DFT results

When Ca2CdO3 [Immm] is calculated with GGA-PBEsol, the calculated band gap is 2.1 eV.

When HfV3Pt4 [I4mm] is calculated with r2SCAN meta-GGA, the atomic volume is 15 Å³/atom.

We ran r2SCAN meta-GGA on RbTlPdF3Br [Pm, no. 6] ((001) plane strained biaxially by +2%) (remark: without LO-TO splitting) and found that its highest-frequency Γ mode without LO–TO splitting is 499 cm-1.

When Au2SiTe3 [Cmc21] is calculated with DD-RSH-CAM, the calculated minimum direct band gap is 2.033 eV.

When HgZn4SeTe4 [Cm, no. 8] (+1.5% biaxial strain in (001), no Poisson relaxation) is calculated with r2SCAN meta-GGA (remark: without LO-TO splitting), the highest-frequency Γ mode without LO–TO splitting is 197 cm-1.

When ordered PbGe0.5Si3.5 [Imm2, no. 44] is calculated with SCAN+rVV10, the electronic density of states near the Fermi level (within about 0.2 eV) is 0.050 states/eV per atom.

We ran r²SCAN+D3(BJ) on titanium trisulphide [Cmcm, no. 63] ((010) plane strained biaxially by -0.75%) and found that its lattice parameter a is 4.937 Å, its unit-cell edge length b is 17.73 Å, its unit cell dimension c is 3.374 Å, its calculated density is 3.240 g/cm3, its nearest-neighbor distance averaged over all atoms is 2.241 Å and its distance from sulfur to the closest atom in its first coordination shell is 2.034 Å. In the lab, unstrained TiS3 (P21/m) shows a density of 3.22 g/cm³ (pycnometry).

We ran GGA-PBEsol on inverse spinel dimagnesium titanate [Imma, no. 74] and found that its energy relative to the Fd-3m phase is 22.85 meV/atom.

We ran HSE06+D3(BJ) on La3H3I2ClBr3 [Cm, no. 8] and found that its calculated minimum direct band gap is 4.534 eV.

When GaAl2PAs2 [P3m1, no. 156] (P = 2 GPa) is calculated with r2SCAN meta-GGA (remark: without LO-TO splitting), the highest-frequency Γ mode without LO–TO splitting is 440 cm-1.

We ran optPBE-vdW on BeHg3S2Se2 [Fmm2, no. 42] and found that its atomic volume is 25 Å³/atom.

When Co5Al4Ge [P4/mmm] (-0.5% uniaxial strain along [001]) is calculated with GGA-PBEsol (remark: without LO-TO splitting), the highest-frequency Γ mode without LO–TO splitting is 405 cm-1.